First-principles data

gaseous C4H3N2 (SMILES [c]1ccnnc1); ωB97M-V//ωB97X-D3(BJ) (remark: not checked against measurements; spin-contaminated); adiabatic ionisation energy 8.47 eV
rhombohedral bismuth telluride, Cr at an interstitial site; HSE06 (remark: a lower state may be missing; spin-orbit coupling matters here, and is left out; less sure for a partly filled d or f shell; this method missed its lab check); charge-state transition level (1+/2+) referenced to the VBM 0.46 eV; charge-state transition level (1+/2+) under the CBM 0.37 eV
reaction Ta((CH3)3CN)(N(CH3)2)3* → Ta(N(CH3)2)3* + (CH3)3CN* on Al-terminated Al3Ta(110); harmonic transition-state theory on RPBE//rev-vdW-DF2; 300 °C reverse rate constant per site at unit coverages, log10(k/s⁻¹) -5.3; log10 of the reactive sticking probability at 300 °C -27.7
Ru_3 on clean NiAl(110), most favorable lying-down configuration; r²SCAN+rVV10 (remark: its magnetic state differs between methods); shortest Ru-Ru distance in the cluster 2.44 angstrom; distance to the nearest surface Al atom 2.42 angstrom; total Bader charge of the cluster -1.85 e; Hirshfeld-partitioned net spin moment on the supported cluster 5.3 μB; metal–support adhesion energy of the whole cluster, with the free cluster held in its adsorbed shape (positive if bound) 8.60 eV